formula	space group	theory	computed energy gap including spin-orbit interaction [eV]
La8P3Te4S	R-3m	r²SCAN+rVV10	0.00